{"formula": "antiperovskite Ca3PbO", "sg": "Pm-3m", "xc": "r²SCAN", "density ρ [g cm⁻³]": 5.04, "cohesive energy [eV per atom]": 4.15}
{"formula": "NaTe", "sg": "P42/mcm", "xc": "r²SCAN", "density ρ [g cm⁻³]": 3.69, "cohesive energy [eV per atom]": 2.40, "total DOS at the Fermi energy [per eV per atom]": 0.31}
{"formula": "LiOH", "sg": "Imm2, No. 44", "experiment": "LiOH (P4/nmm): cohesive energy 263.68 kcal/mol (single crystal, 0 K); LiOH (tetragonal, P4/nmm): density 1.46 g/cm³ (298 K)", "xc": "r2SCAN+rVV10", "density ρ [g cm⁻³]": 1.88, "formation energy with respect to competing phases [meV atom⁻¹]": 102, "cohesive energy [eV per atom]": 3.83}
{"formula": "Fe2CrBr6", "sg": "P21/c", "xc": "r2SCAN+U+rVV10", "density ρ [g cm⁻³]": 4.64, "formation energy with respect to competing phases [meV atom⁻¹]": 17}
{"formula": "Hg3Te2Br2", "sg": "C2", "experiment": "Hg3Te2Br2 (phase not stated): density 7.28 g/cm³ (powder)", "xc": "optB86b-vdW", "density ρ [g cm⁻³]": 7.32, "formation energy with respect to competing phases [meV atom⁻¹]": 26}
{"formula": "CuPdTeSe3", "sg": "Pc, No. 7", "xc": "r²SCAN", "density ρ [g cm⁻³]": 6.71, "formation energy with respect to competing phases [meV atom⁻¹]": 30, "cohesive energy [eV per atom]": 3.18, "total DOS at the Fermi energy [per eV per atom]": 0.40}
{"formula": "OsReO6", "sg": "Fm-3m", "xc": "r²SCAN", "density ρ [g cm⁻³]": 7.50, "formation energy with respect to competing phases [meV atom⁻¹]": -15, "cohesive energy [eV per atom]": 5.51, "total DOS at the Fermi energy [per eV per atom]": 0.18}
{"formula": "KCaPdSb", "sg": "Pnma, No. 62", "xc": "r²SCAN", "density ρ [g cm⁻³]": 4.50, "formation energy with respect to competing phases [meV atom⁻¹]": 88, "cohesive energy [eV per atom]": 3.15}
{"formula": "Na2ThS3", "sg": "P-3m1, No. 164", "xc": "r2SCAN+rVV10", "density ρ [g cm⁻³]": 5.07, "cohesive energy [eV per atom]": 4.72}
{"formula": "Na3VO4", "sg": "I-43m, No. 217", "experiment": "Na3VO4 (cubic): density 2.722 g/cm³", "xc": "r²SCAN", "density ρ [g cm⁻³]": 3.05, "formation energy with respect to competing phases [meV atom⁻¹]": 86, "cohesive energy [eV per atom]": 4.67}
{"formula": "ZnGa2S4", "sg": "P-42m, No. 111", "experiment": "ZnGa2S4 (phase not stated): density 3.8 g/cm³ (defect chalcopyrite structure uncertain)", "xc": "r²SCAN", "density ρ [g cm⁻³]": 3.81, "formation energy with respect to competing phases [meV atom⁻¹]": 9, "cohesive energy [eV per atom]": 3.59}
{"formula": "Sr2MnReO6", "sg": "I4/mmm, No. 139", "xc": "PBE", "density ρ [g cm⁻³]": 6.81, "formation energy with respect to competing phases [meV atom⁻¹]": 38, "cohesive energy [eV per atom]": 5.56, "total DOS at the Fermi energy [per eV per atom]": 0.36}